DFT results

formula	symmetry	case	theory	remark	surface energy σ [J/m^2]	experiment
Cu4ZrS4	I-42m	(001) surface, 16.0 Å film	MACE-MPA-0 (machine-learned potential)	-	0.29	-
manganese aluminum(110) surface	Pm-3m	18.5 Å thick	r2SCAN	-	1.46	-
Nb₂W₂Mo₃(001) surface	C2/m	14.1 Å thick	HSE06	doubtful: it includes the strain energy of another functional's geometry	3.66	-
Y₄AlSe₂(010) surface	Cmcm	13.2 Å thick	MACE-MPA-0 (machine-learned potential)	-	0.91	-
Rb2In2As2O	C2/m	(010) surface, 6.4 Å film	PBEsol	-	0.53	-
W₂IrRh(100) surface	I4/mmm	5.8 Å thick	PBEsol	-	3.70	-
HfRuNiSi₂(100) surface	I-4m2	3.8 Å thick	r2SCAN+rVV10	doubtful: it includes the strain energy of another functional's geometry	2.37	-
PtAgCu2	I4/mmm	(100) surface, 6.0 Å film	r2SCAN	-	1.56	-
MoPd₂(10-11) surface	R-3m	11.9 Å thick	PBEsol	-	2.02	-
V5MnRu4	P4/mmm	(110) surface, 8.3 Å film	SevenNet-0 (machine-learned potential)	-	2.02	-
In2Ga3AsSb4	R3m	(11-20) surface, 8.8 Å film	LDA	doubtful: it includes the strain energy of another functional's geometry	0.60	-
La4Pd2Sn5	C2/m	(110) surface, 12.9 Å film	PBEsol	-	1.18	-
Ca₄Pt₂Pd(10-11) surface	R-3m	8.3 Å thick	SevenNet-0 (machine-learned potential)	-	0.63	-
La3Pt2Ge4	C2/m	(010) surface, 8.7 Å film	HSE06	doubtful: it includes the strain energy of another functional's geometry	1.23	-
Au2CuZn4	R-3m	(0001) surface, 20.4 Å film	BLYP	doubtful: it includes the strain energy of another functional's geometry	0.44	-
Nb₄WMo₅(110) surface	P4/mmm	6.8 Å thick	PBEsol	-	3.07	-
Mg3Ir2RhIn3	P-62m	(10-10) surface, 13.2 Å film	SCAN+rVV10	doubtful: it includes the strain energy of another functional's geometry	1.59	-
CaV₂Ga₄(101) surface	I4/mmm	8.1 Å thick	r2SCAN	-	1.46	-
B₃N₂P(100) surface	I-4m2	6.9 Å thick	PBEsol	-	1.46	-
In5Cl3I2	C2/m	(100) surface, 6.3 Å film	WC	doubtful: it includes the strain energy of another functional's geometry	0.12	-
Ir₂InGa(110) surface	P4/mmm	12.6 Å thick	LDA	doubtful: it includes the strain energy of another functional's geometry	1.91	-
CdO	Pm-3n	(111) surface, 5.4 Å film	r2SCAN	-	0.68	CdO (Fm-3m): mean surface energy 0.5 J/m² (rough surface enthalpy from heat of dissolution of powder, heat of solution calorimetry)
Ag2S3	Fdd2	(100) surface, 15.0 Å film	LDA	doubtful: it includes the strain energy of another functional's geometry	0.57	-
Zr6VGa2	P-62m	(10-10) surface, 6.5 Å film	HSE06	doubtful: it includes the strain energy of another functional's geometry	1.87	-
Pt10GeSi4	C2/m	(100) surface, 10.2 Å film	SevenNet-l3i5 (machine-learned potential)	-	1.17	-
Ba₃Mg₂As₄(010) surface	C2/m	6.8 Å thick	SevenNet-l3i5 (machine-learned potential)	-	0.56	-
CdGa₂HfO₆(10-10) surface	P-3m1	5.9 Å thick	LDA	doubtful: it includes the strain energy of another functional's geometry	0.88	-
RbK₂PtO₄(100) surface	I-4m2	15.8 Å thick	r2SCAN	-	0.58	-
alpha-vanadium pentoxide(100) surface	Pmmn	5.3 Å thick	PET-OMat-S (machine-learned potential)	-	0.26	-
Nb2CoAl3	P63/mmc	(10-10) surface, 4.4 Å film	r2SCAN	-	2.13	-
Sc₂Se(100) surface	Pnma	10.8 Å thick	LDA	doubtful: it includes the strain energy of another functional's geometry	1.13	-
Ba₈Pt₃Pd₂(110) surface	C2/m	15.3 Å thick	HISS	doubtful: it includes the strain energy of another functional's geometry	0.41	-